Task: estimate the r²SCAN result for the barium aluminum silicide BaAlSi (P6̄m2).
Answer: r2SCAN square-wire resistivity ρ (w = 8 nm, T = 300 K) 71.7 micro-ohm cm

Task: estimate the r²SCAN result for the Th-In compound ThIn₃ (Pm3̄m).
Answer: r2SCAN square-wire resistivity ρ (w = 8 nm, T = 300 K) 22.9 micro-ohm cm

Task: estimate the r²SCAN result for CaRuB4 (Cmmm).
Answer: r2SCAN square-wire resistivity ρ (w = 8 nm, T = 300 K) 29.4 micro-ohm cm

Q: What does r²SCAN give for CoAlSb (F-43m)?
A: The r2SCAN square-wire resistivity ρ (w = 8 nm, T = 300 K) is 22.0 micro-ohm cm.

Task: estimate the r²SCAN result for moncheite (PtTe₂).
Answer: r2SCAN square-wire resistivity ρ (w = 8 nm, T = 300 K) 63.1 micro-ohm cm

Task: estimate the r²SCAN result for the Ca-Pd-Ga compound CaPdGa₃ (Cmcm).
Answer: r2SCAN square-wire resistivity ρ (w = 8 nm, T = 300 K) 39.2 micro-ohm cm

Q: What does r²SCAN give for ordered YIn₀.₅Al₀.₅ (Fm3̄m)?
A: The r2SCAN square-wire resistivity ρ (w = 8 nm, T = 300 K) is 52.4 micro-ohm cm.

Task: estimate the r²SCAN result for the sodium calcium copper antimonide NaCa₂Cu₃Sb₃ (P6̄m2).
Answer: r2SCAN square-wire resistivity ρ (w = 8 nm, T = 300 K) 25.4 micro-ohm cm